Compound, Case, Functional, Remark, Result
α-cristobalite SiO₂(101) slab bearing 4.9 single silanols (≡Si-OH) per square nanometer of surface, "band of the O-H stretch of OH bonded to Si (one mode per cell) at the reacting site after the step Hf-O-H* + ZrCl4 → Hf-O-ZrCl3* + HCl (earlier: HfCl4 binds at O-H and loses Cl as HCl, then H2O replaces the grafted group's Cl with OH, releasing HCl (three times)), 1.6 nm² cell", r2SCAN+rVV10, the product may have lower forms, avg. bond length (stretching bonds) 0.962 Å; Cartesian force constant of the bonded pair projected onto the bond axis 49.9 eV/Å²
amorphous InGaZnO₄ with a surface OH density of 6.9 nm⁻², "band of the Si-H stretch of SiH3 bonded to O (the highest in wavenumber of 3 such; one mode per cell) at the reacting site after the step O-H* + SiH3(NiPr2) → O-SiH3* + HNiPr2, 1.2 nm² cell", r2SCAN+rVV10, "one small patch, and a learned potential made the glass; the product may have lower forms", avg. bond length (stretching bonds) 1.480 Å; Cartesian force constant of the bonded pair projected onto the bond axis 16.8 eV/Å²
pristine Ru(0001), "band of the antisymmetric C-H stretch of CH3 bonded to N (the highest in wavenumber of 3 such; 2 modes per cell) at the reacting site after the step Ta(NMe2)5 → Ta(NMe2)4* + NMe2*, 1.0 nm² cell", rev-vdW-DF2, the product may have lower forms, avg. bond length (stretching bonds) 1.098 Å
otherwise hydrogen-covered silicon (110) face, "band of the Si-H stretch of SiH bonded to three Si (2 modes per cell) beside the reacting site before the step AsH3(g) → AsH2* + H* (at two bonded surface atoms (bare Si and bare Si)), 1.3 nm² cell", PBEsol, -, avg. bond length (stretching bonds) 1.509 Å
"hydroxylated monoclinic HfO2(001), with 7.6 bridging OH per nm²", "band of the antisymmetric Hf-O stretch of O bonded to three Hf (the highest in wavenumber of 3 such; one mode per cell) at the reacting site before the step O-H* + (O)2HfCl2* → (O)3HfCl* + HCl (earlier: HfCl4 binds at O-H and loses Cl as HCl, then the grafted group loses Cl as HCl to another O-H; one surface proton had also moved), 1.1 nm² cell", r2SCAN+rVV10, -, avg. bond length (stretching bonds) 1.992 Å; Cartesian force constant of the bonded pair projected onto the bond axis 14.3 eV/Å²; fraction of the band's vibrational character from the assigned motion 61 %
(0001)-oriented β-Si₃N₄ with 6.0 NH₂ and 6.0 NH surface species per nm², "band of the symmetric N-H stretch of weakly hydrogen-bonded NH2 bonded to Si (2 modes per cell) at the reacting site after the step N-H* + Mo(NtBu)2(NMe2)2 → N-Mo(NtBu)2(NMe2)* + HNMe2, 1.5 nm² cell", PBEsol, the product may have lower forms, avg. bond length (stretching bonds) 1.024 Å